Simulation summary

The 99Ru Mössbauer effect in ZnAgRuLa₂ (#11) was studied in r²SCAN, where its isomer shift (IS) at the Ru site relative to Ru metal equals 0.06 mm/s, its Ru quadrupole coupling constant equals -1.19 mm/s, its zz component of the Ru electric-field-gradient tensor in its principal axis system equals -15.4 ×10²¹ V/m² and its (V_xx − V_yy)/V_zz at the Ru site equals 0.19.
Within r²SCAN, α-CuNa₂P₂O₇ is found to have a magnetization M of 0.08 μ_B/atom.
Within r²SCAN, Rh₉NiCr₂ (#123) is found to have a plasma frequency of 6.43 eV, an rms Fermi velocity ⟨v_F²⟩^(1/2) of 4.85 ×10⁵ m/s, an interconnect figure of merit ρλ of 6.16 ×10⁻¹⁶ Ω m², a minimum unscreened plasma frequency of 5.72 eV, an ω_p,max of 6.76 eV and a ρλ along the most favorable axis of 5.66 ×10⁻¹⁶ Ω m².
Sr₆N₃I₂Cl (#164) was studied in r²SCAN+rVV10, where its elastic modulus c11 equals 98.1 GPa, its elastic modulus c12 equals 31.0 GPa, its elastic modulus c13 equals 26.9 GPa, its elastic modulus c33 equals 90.3 GPa, its elastic modulus c44 equals 29.6 GPa and its elastic modulus c14 equals -6.8 GPa.